Calculated properties

## Ti₄ZrN₆ in Cmcm, temperature: 1600
PET-MAD, by classical dynamics results
mean linear thermal expansion coefficient from 300 to 1600 K by molecular dynamics with a universal interatomic potential: 10.7 ppm/°C

## MoHfN in P4/nmm, temperature: 1600
PET-MAD, by classical dynamics results
mean linear thermal expansion coefficient from 300 to 1600 K by molecular dynamics with a universal interatomic potential: 6.9 ppm/°C

## Ru₇B₃ in P6₃mc, temperature: 1600
PET-MAD, by classical dynamics results
mean linear thermal expansion coefficient from 300 to 1600 K by molecular dynamics with a universal interatomic potential: 9.5 ppm/°C

## GaGdO₃ in Pnma, temperature: 1600
PET-OMat, by classical dynamics results
mean linear thermal expansion coefficient from 300 to 1600 K by molecular dynamics with a universal interatomic potential: 15.3 ppm/°C